Q: What does MS-B86bl give for TaNbWAl (P4mm) (superlattice with a 1 + 1 repeat)?
A: The DOS within ~0.4 eV of EF is 0.631 states/eV per atom.

Task: estimate the PBEsol+D3(BJ) result for MgAu2Al (P63/mmc).
Answer: DOS within ~0.4 eV of EF 0.203 states/eV per atom

Task: estimate the GGA-PBEsol result for TaCoNiAl (F-43m) (1 + 1 superlattice).
Answer: DOS within ~0.4 eV of EF 0.880 states/eV per atom, Hill-averaged shear modulus GH 51.31 GPa, E_Hill 142.8 GPa, frequency of the highest optical mode at Γ in the computed cell 312.1 cm^-1, Poisson's ratio (Voigt–Reuss–Hill average) 0.391 and longitudinal acoustic velocity (polycrystalline average) 5.214 km s⁻¹

Task: estimate the BLYP result for Zr2Co2Pd (Immm).
Answer: DOS within ~0.4 eV of EF 0.946 states/eV per atom

Task: estimate the r²SCAN result for BiInAsP (R3m) (superlattice with a 4 + 4 repeat).
Answer: DOS within ~0.4 eV of EF 0.379 states/eV per atom

In experiments on CrPt3 (Pm-3m), the ordered moment is 2.22 μB (for Cr, 300 K, ordered alloy).
Q: What does GGA-PBEsol give for L12-ordered CrPt3?
A: The DOS within ~0.4 eV of EF is 1.088 states/eV per atom, the spin polarization near the Fermi level is 58.44 %, the largest local spin magnetic moment μ_spin is 2.648 μB, the spin-orbit-induced magnetic anisotropy energy (positive for an easy axis) is 0.000 meV per atom, the MAE per unit volume (positive for easy-axis anisotropy) is 0.000 MJ/m³ and the orbital moment m_orb of the most strongly magnetic element is 0.140 μB.

Task: estimate the WC result for Ni2Pd2Si (Cmmm) (superlattice with a 3 + 3 repeat).
Answer: DOS within ~0.4 eV of EF 0.814 states/eV per atom

Q: What does GGA-PBEsol give for Pd2Pb2SeS (Pc) (superlattice with a 2 + 2 repeat)?
A: The DOS within ~0.4 eV of EF is 0.315 states/eV per atom.

Task: estimate the TASK result for Fe2Co4AlGa (P4/nmm) (superlattice with a 2 + 2 repeat).
Answer: DOS within ~0.4 eV of EF 0.490 states/eV per atom, spin polarization near the Fermi level -31.04 % and largest local spin magnetic moment μ_spin 3.075 μB

Task: estimate the GGA-PBEsol result for NbAlCo4 (Pmma) (superlattice with a 2 + 2 repeat).
Answer: DOS within ~0.4 eV of EF 1.318 states/eV per atom, spin polarization near the Fermi level -32.50 % and largest local spin magnetic moment μ_spin 0.837 μB

Task: estimate the GGA-PBEsol result for Ti2Ni2SiGe (P21/m) (2 + 2 superlattice).
Answer: DOS within ~0.4 eV of EF 0.534 states/eV per atom, Hill-averaged shear modulus GH 102.3 GPa, E_Hill 258.2 GPa, frequency of the highest optical mode at Γ in the computed cell 425.3 cm^-1, Poisson's ratio (Voigt–Reuss–Hill average) 0.263 and longitudinal acoustic velocity (polycrystalline average) 6.932 km s⁻¹

Task: estimate the MS2 result for WV4 (I4/m).
Answer: DOS within ~0.4 eV of EF 1.403 states/eV per atom